First-principles data

Calculations on Mg₄Se₃O [No. 221] with LAK yield a median energy of the optical transitions of 7.191 eV.
Calculations on Sc₃AuIn₂ [No. 123] with r2SCAN yield a lattice constant a of 3.377 Å, a lattice constant c of 11.30 Å, a density of 7.237 g/cm³, a mean distance to the nearest neighbour of 3.008 Å and a shortest distance between two atoms of 2.911 Å.
Calculations on a thin (101)-oriented layer of VCu₂ (~10 Å slab cut parallel to {331} of the cubic parent structure, with Au occupying the outermost Cu sites) with optPBE-vdW yield a density of states within about 0.2 eV of the Fermi level of 0.943 states/eV per atom, a spin polarisation near the Fermi level of -1.41 % and a largest spin moment on one atom of 0.436 μB.
Calculations on AgInSe₂O₈ [No. 12] with PBEsol+D3 (remark: doubtful) yield a hole mass (harmonic mean over directions) of 2.733 m_e.
With r2SCAN, we obtain for a Cd_Mn center in BaMnFeAs₂ [No. 119] (1-in-5 replacement) a lattice constant a of 4.143 Å, a lattice constant c of 13.30 Å, a mean distance from the doped site to its 4 nearest neighbours of 2.651 Å and a change in volume per atom of 2.438 %.
With r2SCAN+rVV10, we obtain for a V_Co (q = 0) center in RuRh₃Co₂Al₆ [No. 123] (vs. pure elements, 48 atoms/cell) (remark: doubtful: it includes the strain energy of another functional's geometry) a defect formation energy of 1.50 eV.
Calculations on the (110) Ca₂Ti₃O₈ surface [No. 12] (15.7 Å thick film) with HSE06 yield an ionization energy of 7.06 eV.
With HSE06, we obtain for a Nb_Ta center (12-fold site) in Ta₃B₄ [No. 71] (1-in-15 replacement) a substitution energy of -0.18 eV.
Calculations on the (100) CaPt₂Ga₂ surface [No. 129] (8.2 Å thick film) with HSE06 yield a density of states within about 0.2 eV of the Fermi level of 0.376 states/eV per atom.
With rev-vdW-DF2, we obtain for the (101) SrY₄In₅ surface [No. 123] (11.1 Å thick film) a work function of 3.49 eV.
Calculations on Cu₂MoTe₄ [No. 111] with PBEsol+DMFT yield a largest lasting moment of a d shell in the paramagnet of 0.000 μB and a largest instantaneous moment of a d shell of 1.782 μB.
With SG4, we obtain for a Re_W center in WAs₂ [No. 12] (1-in-12 replacement) a density of states within about 0.4 eV of the Fermi level of 0.397 states/eV per atom.